Calculated properties

[DFT-PBE] Co2Cu2AlGaAs2 (Pm): minimum first-shell distance around Ga = 2.390 Å, longest center-to-vertex distance in the Ga coordination polyhedron = 2.891 Å
[DFT-PBEsol] PbSiF6 (R-3), -0.5% biaxial strain in the (10-10) plane (remark: doubtful): harmonic mean of the directional hole effective masses = 4.292 m_e
[MEAM (force field)] beta-titanium (remark: doubtful: the cell is unstable against strain in DFT): C11 = 108.2 GPa, C12 = 109.9 GPa, C44 = 62.08 GPa
[DFT-HSE06] CaCdZn2O4 (Amm2), under biaxial strain of +3% in the (010) plane: theoretical bandgap = 2.19 eV